When wurtzite Al0.75Sc0.25N with B on 2.08% of the cation sites (stress-free, one quasi-random Al35Sc12BN48 cell, lowest unconstrained path found for polarization reversal in 48 formula units) is calculated with r²SCAN (remark: not checked against measurements), the ferroelectric switching barrier is 66.6 meV per formula unit.
When an In atom (bonded to 5 O; 3.88 Å from the defect) at an O vacancy (charge +2; the missing O was bonded to 3 In; nearest metals In at 2.2 Å, In at 2.3 Å, In at 2.3 Å, In at 3.6 Å and In at 3.6 Å) in amorphous In-Ga oxide (In:Ga = 3:1) is calculated with HSE06 on r2SCAN geometries (remark: such values missed their lab check, which had only other elements; a learned potential made the glass), the ¹¹⁵In nuclear quadrupole coupling constant (C_Q) is -333 MHz.
We ran LAK on r2SCAN geometries on a Zn atom (bonded to 4 O at 2.00 to 2.05 Å) in amorphous In-Zn-O with In:Zn = 1:5 (defect-free quenched configuration #1) (remark: such values missed their lab check; a learned potential made the glass) and found that its C_Q(⁶⁷Zn) is -15.2 MHz.
We ran r2SCAN+rVV10 on the reaction NH3(g) → N(surface) + 3/2 H2(g) on initially bare Al(111), after adsorbing 7.3 N per nm² (0.83 nm² cell) (remark: this method missed its lab check; a rebuilt layer, which a real surface needn't reach) and found that its mean energy change of the reaction on going from zero to this coverage is -0.79 eV.